First-principles data

The Mn$_{\mathrm{Cu}}$ defect (site 1 of 4) in Sn$_5$Cu$_4$Au$_2$Pd in P3m1 (1 in 12) was studied in SOGGA (remark: doubtful), where its net spin moment of the cell equals 3.045 μB.
Within LDA, the Lu$_{\mathrm{Sn}}$ defect (site 1 of 2) in SnS$_2$ in R$\bar{3}$m (1 in 12) (remark: doubtful) is found to have a net spin moment of the cell of 0.160 μB and a largest spin moment on one atom of 0.012 μB.
Within AM05, the Pd$_{\mathrm{Zn}}$ defect in sanmartinite (WZnO$_4$) (1 in 4) is found to have a net spin moment of the cell of 1.999 μB and a largest spin moment on one atom of 1.180 μB.
Within r²SCAN, Fe substituting for Ga (site 1 of 2) in In2GaAs3 in R3 (1 in 4) is found to have a net spin moment of the cell of 5 μB and a largest spin moment on one atom of 3.640 μB.
Within TASK, the H$_{\mathrm{i}}^{0}$ defect in Ca$_4$LiB$_3$N$_6$ in Im$\bar{3}$m (28-atom cell) is found to have a net spin moment of the cell of 1 μB and a largest spin moment on one atom of 0.168 μB.
Within r²SCAN, the Li$_{\mathrm{i}}^{0}$ defect in HMnNiO$_3$ in Cmc2$_1$ (24-atom cell) (remark: doubtful) is found to have a net spin moment of the cell of 0.118 μB and a largest spin moment on one atom of 3.792 μB.
Se substituting for I (4-fold site) in Rb3Li2I5 in Immm (1 in 25) was studied in HLE16, where its net spin moment of the cell equals 1.042 μB and its largest spin moment on one atom equals 0.503 μB.
Within HSE06+D3(BJ), a neutral Li interstitial in BSF in Amm2 (24-atom cell) (remark: doubtful) is found to have a net spin moment of the cell of 0.250 μB and a largest spin moment on one atom of 0.035 μB.